DFT results

AuKBaF6 (space group C2), in the BaAgAuF6 lattice by SevenNet-0 (machine-learned potential) (remark: without LO-TO splitting) → top zone-centre optical mode 581 1/cm
In2HgSrGe (space group I4mm) by HSE06 (remark: without LO-TO splitting) → top zone-centre optical mode 184 1/cm
Al2PTaO8 (space group Cmmm) by r2SCAN+D3(BJ) (remark: without LO-TO splitting) → top zone-centre optical mode 950 1/cm
Mn2B (space group I4/mcm), at a pressure of 8 GPa by r2SCAN (remark: without LO-TO splitting) → top zone-centre optical mode 662 1/cm
AlGa3P2As2 (space group Pmm2), at a pressure of 1.5 GPa by r2SCAN (remark: without LO-TO splitting) → top zone-centre optical mode 436 1/cm
bcc SF6 (space group Im-3m), at a pressure of 2 GPa by PBEsol+D3(BJ) (remark: without LO-TO splitting) → top zone-centre optical mode 873 1/cm
OsPt4 (space group I4/m) by SevenNet-l3i5 (machine-learned potential) (remark: without LO-TO splitting) → top zone-centre optical mode 169 1/cm
VBa2O4 (space group I4/mmm), (100) plane strained biaxially by +3%, remaining dimensions unchanged by r2SCAN (remark: without LO-TO splitting) → top zone-centre optical mode 552 1/cm
Cs5F4Cl (space group C2/m), [100], [010] shear strain component = +2.25% by PBEsol (remark: without LO-TO splitting) → top zone-centre optical mode 197 1/cm
CuRu2 (space group P-6m2) by PET-OMat-S (machine-learned potential) (remark: without LO-TO splitting) → top zone-centre optical mode 283 1/cm
Al4Zn3La2Ag (space group P-4m2) by PBEsol (remark: without LO-TO splitting) → top zone-centre optical mode 305 1/cm
Cs4H2ClBr (space group P2/m), at a pressure of 6 GPa by PET-OMAD-S (machine-learned potential) (remark: without LO-TO splitting) → top zone-centre optical mode 806 1/cm
As2Se3 (space group P-3m1), +0.8% (0001) biaxial strain by r2SCAN+D3(BJ) (remark: without LO-TO splitting) → top zone-centre optical mode 255 1/cm
Cu2Al3 (space group I4/mmm), at a pressure of 4 GPa by HSE06 (remark: without LO-TO splitting) → top zone-centre optical mode 305 1/cm
In3AgLa (space group I4mm) by MACE-MPA-0 (machine-learned potential) (remark: without LO-TO splitting) → top zone-centre optical mode 183 1/cm
Pb3Ge2Se2Te3 (space group Imm2) by PBEsol (remark: without LO-TO splitting) → top zone-centre optical mode 158 1/cm
B4NP3 (space group P3m1) by GFN1-xTB (tight binding) (remark: without LO-TO splitting) → top zone-centre optical mode 917 1/cm
RhZnF6 (space group R-3), +0.8% (0001) biaxial strain by SevenNet-0 (machine-learned potential) (remark: without LO-TO splitting) → top zone-centre optical mode 583 1/cm
GaPd2Mg2 (space group Immm) by PBEsol (remark: without LO-TO splitting) → top zone-centre optical mode 292 1/cm
AlCu2ScO4 (space group P-3m1) by r2SCAN (remark: without LO-TO splitting) → top zone-centre optical mode 771 1/cm
Cu2HfSc3 (space group P4/mmm) by PET-OMat-S (machine-learned potential) (remark: without LO-TO splitting) → top zone-centre optical mode 209 1/cm
1T-TiTe2 (space group P-3m1), on the lattice of TaTe2 by rVV10 (remark: without LO-TO splitting) → top zone-centre optical mode 250 1/cm
Ge3S4Te2 (space group P3m1) by r2SCAN+rVV10 (remark: without LO-TO splitting) → top zone-centre optical mode 391 1/cm
Cs2KCo3Se6 (space group C2/m), -2.4% biaxial strain in the (100) plane by HSE06 (remark: without LO-TO splitting) → top zone-centre optical mode 295 1/cm
ZnHg3SeTe3 (space group Pm) by PBEsol (remark: without LO-TO splitting) → top zone-centre optical mode 180 1/cm
SnMg2SiAs4 (space group I-4) by SevenNet-l3i5 (machine-learned potential) (remark: without LO-TO splitting) → top zone-centre optical mode 340 1/cm
InCuAgSc (space group F-43m), +1% (001) biaxial strain by PBEsol (remark: without LO-TO splitting) → top zone-centre optical mode 217 1/cm
AlHf2B6 (space group P6/mmm) by PBEsol (remark: without LO-TO splitting) → top zone-centre optical mode 892 1/cm
NiAs-type SnCu (space group P63/mmc), -1% biaxial strain in the (0001) plane by PET-MAD-S 1.6 (machine-learned potential) (remark: without LO-TO splitting) → top zone-centre optical mode 218 1/cm
Tl3YAc2Te6 (space group C2/m) by PBEsol (remark: without LO-TO splitting) → top zone-centre optical mode 142 1/cm
W3Fe5 (space group R32) by HSE06 (remark: without LO-TO splitting) → top zone-centre optical mode 307 1/cm
Hg3SnS4 (space group P-43m) by PBEsol (remark: without LO-TO splitting) → top zone-centre optical mode 261 1/cm